{"compound": "attack of aqueous HF on Ge(GeH₃)₂(SiH₃)–H (molecular model of SiGe) with Ge–H bond rupture", "system": "3 additional explicit water molecules, 1 M etchant, direct pathway without adduct formation", "method": "r²SCAN-D4/SMD//B3LYP-D4", "remark": "this method missed its lab check; the change with temperature is unreliable; ωB97M-V's barriers for Ge and SiGe are far above those from measured etch rates", "log10 of the Eyring rate per bond in s⁻¹ (80 °C, 1 mol/L of etchant)": -8.1}
{"compound": "am-InGaZnO₄", "system": "O atom (bonded to 1 In, 1 Ga and 2 Zn; 2.96 Å from the defect) at an O vacancy holding one H (charge +1; as H on metal; the missing O was bonded to 3 In and 1 Zn; nearest metals Zn at 1.8 Å, In at 2.2 Å, In at 2.3 Å, In at 2.5 Å and Zn at 3.0 Å)", "method": "LAK on r²SCAN geometries", "remark": "such values missed their lab check; a learned potential made the glass", "quadrupole coupling C_Q of ¹⁷O [MHz]": 3.78}
{"compound": "the reaction CH2CNHCH2* → CH2CNHCH* + H* on Co/Si-terminated CoSi(100)", "method": "r²SCAN+rVV10//rev-vdW-DF2", "remark": "the same calculation in rev-vdW-DF2 missed its lab check; the slab's lower magnetic state isn't used", "activation barrier from the adsorbed reactant [eV]": 0.36}
{"compound": "gas-phase dissociative electron attachment e⁻ + RhCp(CO) → RhCp⁻ + CO", "method": "PBE0-D3(BJ)//ωB97X-D3(BJ)", "remark": "not checked against measurements; a ground state's spin is unsure", "thermochemical threshold energy at 0 K [eV]": 1.39}
{"compound": "Hf–O bond cleavage by H₃PO₄ in the hafnium silicate cluster model HfF₃-OSi(OH)₃ in aqueous solution", "system": "explicit solvation by 3 further H2O, 1 mol dm⁻³ etchant, mechanism in which the metal first coordinates the new ligand", "method": "r²SCAN-D4/SMD//B3LYP-D4", "remark": "this method missed its lab check; no saddle was found, so a constrained structure stands in for it; includes the metal's uptake of water; the metal may hold too few waters; forms with a further bridge, which can be much lower, were left out", "Gibbs energy of the first transition state relative to the separated reactants (Hf-O forms, 25 °C) [kJ/mol]": -34.8, "Gibbs energy of the fourth transition state relative to the separated reactants (Hf-O breaks, 25 °C) [kJ/mol]": -43.9}
{"compound": "AlN", "system": "H–H defect pair (Hᵢ–Hᵢ), charge 0, atom: N with 4 Al at 1.87 to 1.92 Å, 2.1 Å from the defect", "method": "r2SCAN", "Bader charge of N (ground state) [e]": -2.37, "change in the Bader charge of N (from the perfect crystal) [e]": 0.03}
{"compound": "gas-phase NH₃⁺ formation via e⁻ + SiF(NH₃) → SiF + NH₃⁺ + 2e⁻", "method": "ωB97M-V//ωB97X-D3(BJ)", "remark": "not checked against measurements", "thermochemical threshold energy at 0 K [eV]": 10.86}
{"compound": "an antiparallel bilayer of SnS2 sliding from AbC AcB to AbC BaC stacking", "system": "under a vertical pressure of 8 GPa, sites lettered from the bottom, anions in capitals", "method": "rev-vdW-DF2", "remark": "not checked against measurements; sensitive to the choice of valence shells", "energy of a shear domain wall (Frenkel-Kontorova model) [eV/nm]": 1.606, "energy of a tensile domain wall (Frenkel-Kontorova model) [eV/nm]": 2.600, "width of a tensile domain wall (Frenkel-Kontorova model) [nm]": 2.54}